Calculated properties

compound & space group & case & functional & remark & result \\
\hline
Ni3Al & Pm-3m & N trapped at a vacancy of Al, N next to 5 Ni, one Ni atom moved from its own site to a site of Al, including the vacancy's formation, N taken from NH3 with release of H2, removed Al referred to the pure element & r²SCAN+rVV10 on rescaled r²SCAN geometries & not checked against measurements; run without spin, though r2SCAN would give the crystal moments & E$_{sol}$ (no ZPE) 4.14 eV; solution energy including r2SCAN zero-point energy 3.74 eV \\
m-HfO$_{2}$ & - & Ca$_{Hf}$-Va$_{O}$, charge 0, on the O site with 3 Hf at 2.04 to 2.14 Å, atom: Hf with 6 O at 2.02 to 2.15 Å, 2.3 Å from the defect & PBEsol ΔSCF on r²SCAN geometries & such values missed their lab check, which had only other elements; the frozen core may make Hf's shifts 10 to 20% too large & Hf 4f binding energy shift with respect to the pristine bulk 0.26 eV \\
unpassivated Co(0001) surface & - & reaction Br* + H* → HBr (ligand's removal by adsorbed hydrogen; following HBr → Br* + H*), surface cell area 0.84 nm² & RPBE//r²SCAN+rVV10 & not checked against measurements; a higher saddle may lie on the way; a lower path may exist & E$_{act}$ 1.74 eV; energy barrier of the reverse surface reaction, from adsorbed products 0.01 eV; max(E$_{j}$ − E$_{i}$) over all states i and later states j of the reaction path, including the desorbed state 1.74 eV \\
Si–N bond cleavage by F⁻ in the silicon nitride cluster model Si(OH)$_{3}$-NHSiH$_{3}$ in aqueous solution & - & extra explicit waters: 6, etchant: 1 M, mechanism: associative & PBE0-D3(BJ)/SMD//B3LYP-D4 & this method missed its lab check; the change with temperature is unreliable; ωB97M-V's Si-N barriers are far below those from measured etch rates & base-10 logarithm of the per-bond Eyring rate in s⁻¹ at 80 °C and an etchant concentration of 1 mol L⁻¹ 4.7 \\
substitutional N on an O site near the amorphous HfO$_{2}$/amorphous InGa$_{3}$Zn$_{2}$O$_{8}$ interface & - & 0.6 Å from interface 1 on the amorphous InGa$_{3}$Zn$_{2}$O$_{8}$ side & TASK & one site in one model; a metastable level in HSE06; the glass itself may hold the carrier; includes a wider rearrangement of the stack; an unsure charge correction; the same calculation in HSE06 missed its lab check & E$_{t}$ − E$_{v}$ (+5/+4), a-InGa$_{3}$Zn$_{2}$O$_{8}$ 2.12 eV \\
(V_O + F) near the interface of amorphous SiO$_{2}$ with overlying orthorhombic Hf$_{0.5}$Zr$_{0.5}$O$_{2}$(100) & - & within orthorhombic-phase Hf$_{0.5}$Zr$_{0.5}$O$_{2}$ at a distance of 1.8 Å from interface 1 & HSE06 & one site in one model & net spin moment, q = -1 0.00 μ_B; distance from the F atom to its nearest bonded neighbor, Hf, in the -1 charge state 2.095 angstrom; intrinsic atomic orbital (IAO) partial charge of F in charge state -1 -0.49 e \\
2 added H at a regular Si-Si bond near the Si$_{4}$O$_{5}$N$_{2}$/Si(001) interface & - & 0.1 Å from interface 2 on the amorphous Si$_{4}$O$_{5}$N$_{2}$ side & HSE06 & one site in one model; one charge is only metastable; the passivant doesn't stay bonded at the defect; the defect moves or rebonds away from this site; this method missed its lab check & energy of the +2/0 charge transition level above the valence-band maximum of silicon -0.15 eV \\
InAlP$_{2}$ (P-4m2) with Se replacing 3.12% of the P atoms, i.e. 6.8×10²⁰ Se atoms per cm³ & - & neutral dopants arranged periodically in an ordered alloy, fixed undoped r2SCAN cell, without spin-orbit interaction & TASK on r²SCAN geometries & the same calculation in HSE06 missed its lab check; the sampled k-points may miss some valleys & E$_{F}$ − E$_{VBM}$ 2.719 eV; conduction-electron optical mass m$_{opt}$ 0.457 m0; ω$_{p}$ (unscreened) 1.43 eV \\
surface reaction HCOO_ads → CO$_{2}$_ads + H_ads on single-crystal Rh(100) & - & - & harmonic transition-state theory on rev-vdW-DF2 & this method missed its lab check on barriers & log₁₀ of the forward rate constant k$_{f}$ (s⁻¹) at 200 °C 7.5; log₁₀ of the forward rate constant k$_{f}$ (s⁻¹) at 300 °C 8.4; log₁₀ of the forward rate constant k$_{f}$ (s⁻¹) at 400 °C 9.0; common logarithm of the rate constant of the back reaction in s⁻¹ per site, at 300 °C and unit coverages 7.5 \\
conversion of surface-bound CH$_{3}$CH$_{2}$I to surface-bound CH$_{3}$CHI and one H adatom on Ru(0001) with acac preadsorbed at an areal density of 2.5 nm⁻² & - & 1.59 nm² cell, acac: acetylacetonate & optB88-vdW//rev-vdW-DF2 & the same calculation in rev-vdW-DF2 missed its lab check on clean surfaces' barriers; the barrier may be too high, as the path starts above the reactants' lowest state & reaction barrier measured from the adsorbed reactant 1.68 eV; reverse barrier referenced to the products adsorbed separately 0.87 eV; apparent activation barrier, referenced to the gas-phase reactant 0.17 eV \\
A-La$_{2}$O$_{3}$ & - & C$_{O}$, charge 0, spin 1, on the O site with 6 La at a mean 2.73 Å, about C2h symmetry, nucleus: O with 4 La at 2.37 to 2.43 Å, 3.14 Å from the atom with the most spin, mean of 4 alike & DD-PBE0 on HSE06 geometries & - & isotropic ¹⁷O HFCC -2.10 MHz; ¹⁷O dipolar hyperfine coupling T (A∥ = a$_{iso}$ + 2T) -1.55 MHz; eQV_zz/h at the ¹⁷O nucleus -0.47 MHz; Voronoi spin population of the atom 0.026 electrons \\
wurtzite-phase AlN in which 25% of the cations are replaced by magnesium and 25% by hafnium, with the substituents filling entire cation columns along the polar axis & - & Al$_{24}$Mg$_{12}$Hf$_{12}$N$_{48}$ supercell, cell shape and volume relaxed to zero stress & r²SCAN+rVV10 & - & unit-cell volume per cation site 23.68 Å3; axial ratio 1.491; average internal structural parameter u 0.4068 \\
rutile GeO$_{2}$ & - & N$_{O}$-N$_{O}$, charge +1, spin 1/2, about C1 symmetry, nucleus: Ge with 5 O at 1.84 to 1.93 Å and 1 N at 1.93 Å, 1.93 Å from the atom with the most spin & PBEsol on HSE06 geometries & this charge is never the stable one; the sign means little, as η is near 1 & ⁷³Ge quadrupolar coupling constant -26.7 MHz \\
Si-C bond scission in Si(OH)F$_{2}$-CH$_{3}$ (low-k SiCOH cluster model) by aqueous OH⁻ in the presence of N(CH$_{3}$)$_{4}$⁺ & - & microsolvated by 3 additional H2O, c(preassociated etchant) = 1 mol/L, associative path & PBE0-D3(BJ)/SMD//B3LYP-D4 & this method missed its lab check & Gibbs energy change ΔG for forming the prereaction complex from the separated reactants at 25 °C -30.3 kJ mol⁻¹; Gibbs activation energy ΔG‡ of TS1 measured from the separate reactants (2 H transfers with formation of the Si-O bond, 25 °C) 35.5 kJ mol⁻¹; Gibbs energy of the addition intermediate at 25 °C measured from the isolated reactants -25.2 kJ mol⁻¹; Gibbs energy at 25 °C of the second transition state, where the Si–C bond is cleaved and hydrogen is transferred, referenced to infinitely separated reactants 108.5 kJ mol⁻¹; ΔG$_{PC}$ relative to isolated reactants (T = 25 °C) -122.5 kJ mol⁻¹ \\
anatase O$_{2}$Ti & - & Cu$_{Ti}$, N↑ − N↓ equivalent to 3 μB at q = 0 and 2 μB at q = -1 & HISS & the same atoms are lower as another defect; such values missed their lab check & FWHM at 0 K of the luminescence from electron capture by a centre of charge 0 0.49 eV \\
β-Si$_{3}$N$_{4}$(0001) surface with 6.0 NH$_{2}$/nm² and 6.0 NH/nm² & - & reaction N-TaCl4* + N2H4 → N-TaCl3(NHNH2)* + HCl (co-reactant's ligand exchange; following N-H* + TaCl5 → N-TaCl4* + HCl; the grafted Ta is bonded to one N of the surface; one surface proton has also moved), 1.50 nm² surface cell & rev-vdW-DF2//r²SCAN+rVV10 & not checked against measurements; other bonds change too & overall reaction energy ΔE (isolated reactants → isolated products) 1.06 eV; energy of the adsorbed products relative to the separated reactants, prior to desorption 0.17 eV; volatile by-product desorption energy 0.89 eV \\
non-crystalline Ga-Zn oxide of metal composition Ga:Zn = 1:2 & - & O atom (neighbours Ga at 1.87 Å (which has 4 O), Zn at 1.90 Å (4 O), Zn at 2.03 Å (4 O); 3.64 Å from the defect) at an O vacancy (charge 0; the missing O was bonded to 1 Ga and 2 Zn; nearest metals Zn at 1.3 Å, Ga at 1.6 Å, Zn at 2.2 Å, Zn at 3.4 Å and Ga at 3.4 Å), 1 eV broadening, energies calibrated against the measured ZnO peak & r²SCAN with half a core hole & not checked against measurements; a learned potential made the glass & O K-edge XAS peak cross-section (1st of 3 peaks) 1.03 Mb; peak absorption cross section at the oxygen K edge (2nd peak out of 3) 1.15 Mb; O K-edge NEXAFS cross section at the 3rd of 3 maxima 0.57 Mb \\
surface step IrH(CO)$_{4}$* + O* → IrH(CO)$_{3}$* + CO$_{2}$* on an Ir(111) slab carrying 7.4 preadsorbed O atoms per nm² & - & 1.61 nm² surface supercell & harmonic transition-state theory on rev-vdW-DF2 & this method missed its lab check on clean surfaces' barriers; an adsorbed state may be short-lived; the barrier may be too low, as DFT didn't follow the whole path; DFT didn't follow the whole path; an earlier saddle may be higher; may be too fast, as any rise to the separated fragments isn't counted & log10 of the site-normalized forward rate constant in s⁻¹ at unit coverages, 200 °C 5.3; log10 of the site-normalized forward rate constant in s⁻¹ at unit coverages, 300 °C 6.6; log10 of the site-normalized forward rate constant in s⁻¹ at unit coverages, 400 °C 7.5 \\
Co(CO)$_{3}$(NO) on the Co/Si-terminated (100) surface of CoSi at an initial Cl coverage of 6.8 atoms nm⁻² & - & 1.17 nm² surface supercell & rev-vdW-DF2 & a rough estimate, and no saddle; the path's top lies elsewhere & ΔE$_{pen}$ of the molecule through the layer, relative to the free gas-phase molecule 0.81 eV \\
reactant complex of the gas-phase insertion MoCp2Cl2 + SiH2 → Mo(SiH2Cl)Cp2Cl & - & multiplicity = 1 & ωB97M-V//ωB97X-D3(BJ) & not checked against measurements & enthalpy relative to the separated reactants at 298 K -103.2 kJ mol⁻¹ \\
the gas-phase oxidative addition Rh(hfac)(CO)2 + CH4 → RhH(hfac)(CH3)(CO)2 & - & hfac: hexafluoroacetylacetonate & r²SCAN-D4//ωB97X-D3(BJ) & the same calculation in ωB97M-V missed its lab check on transition metals' reaction enthalpies & ΔH$_{rxn}$ at 298 K 89.4 kJ mol⁻¹ \\
alpha-Al$_{2}$O$_{3}$ & - & Ta$_{Al}$, charge +1, spin 1/2, about C1 symmetry, nucleus: Al with 6 O at 1.82 to 2.01 Å, 2.87 Å from the atom with the most spin & HSE06 & the isotropic part lacks core polarization & aluminum-27 A-tensor principal value closest to zero 13.9 MHz; intermediate-magnitude principal value of the ²⁷Al hyperfine tensor 14.4 MHz; largest-magnitude principal value of the ²⁷Al hyperfine tensor 16.0 MHz \\
bare Au(111) & - & ordered monolayer of the phosphonic acid C11H25O4P (R-PO(OH)2 → RPO3H* + ½ H2, R = 11-hydroxyundecyl), 3.43 molecules per nm², 1 per cell & optB88-vdW on rev-vdW-DF2 geometries & this kind of calculation missed its lab check; such changes were mostly too negative; noisy by about 0.05 eV; without the herringbone reconstruction & ΔWF upon coating 0.13 eV \\
GaP & - & Sb$_{Ga}$, N↑ − N↓ equivalent to 0 μB at q = +2 and 1 μB at q = +1 & HSE06 & - & (+2/+1) CTL above the VBM 1.08 eV; (+2/+1) CTL below the CBM 1.18 eV \\